Computed values

Compound, Symmetry, System, observed, Theory, Remark, Result
MoSi2-type Zr₂Cu, -, "(110) surface plane, 11.3 Å slab", -, DFT (LDA), doubtful: it includes the strain energy of another functional's geometry, specific surface energy 2.0 J/m^2
rhombohedral SnSi₆C₇, "R3m, No. 160", -, -, MACE-MPA-0 (machine-learned potential), -, B0 202 GPa
rhombohedral In₇P₂As₅, "R3m, No. 160", "As(P)⁰ center (site 2 of 2), 42-atom supercell, elemental reference states", -, DFT (LDA), doubtful: it includes the strain energy of another functional's geometry, defect formation energy -0.1 eV
Ta2NbVN4, Cm, "neutral Ta vacancy (site 1 of 2), 24-atom cell", -, DFT (LDA), -, "near-Fermi-level density of states (DOS, window half-width ≈ 0.4 eV) 0.307 states/eV per atom; degree of spin polarisation around EF 13.82 %; total magnetization of the cell 0.968 μ_B; maximum spin magnetic moment on a single atom 0.684 μ_B"
B2 CsBr, -, "Brᵢ⁰ center, 32 atoms/cell", -, DFT (PBEsol), -, maximum atomic displacement in the host lattice 0.772 Å
bcc Fe, -, "(110) surface plane, 10.0 Å slab", Fe (Im-3m): mean surface energy 2 J/m², MS2, doubtful: it includes the strain energy of another functional's geometry, specific surface energy 2.9 J/m^2
monoclinic Sn₂HgAg₅, "Pm, No. 6", -, -, DFT (PBEsol), -, E_form 0.0 eV atom⁻¹
β-Nb₃Br₈, -, "atomically thin sheet, 3 layers thick", -, PBE+D3(BJ), -, average nearest-neighbor distance 2.621 Å; height difference Δz between the highest and lowest atoms 16.65 Å; average spacing between neighboring layers 6.457 Å
monoclinic SiO₂, "C2, No. 5", -, SiO2 (phase not stated): band gap 9.0 eV (300 K), PBE+D3, -, computed largest spacing between adjacent energy levels near the Fermi level 5.650 eV; computed ε(lowest unoccupied) − ε(highest occupied) 5.650 eV
monoclinic In₃PAsSb, "Cm, No. 8", -, -, hybrid DFT (HSE06), -, computed minimum direct band gap 0.454 eV
trigonal Ge₆S₃Se₂Te, "P3m1, No. 156", "Al(Ge) center (site 6 of 6), with 16.7% aluminum", -, DFT (PBEsol), -, "lattice parameter along the a axis 3.809 Å; c-axis length 19.87 Å; ⟨dNN⟩ (dopant site, 6-fold coordination) 2.688 Å; ΔV/V (per-atom volumes) -1.426 %"
orthorhombic ordered Sr₂Mg₀.₅Zn₀.₅N₂, "Cmmm, No. 65", -, -, HSE06@PBE, -, computed energy gap 1.0 eV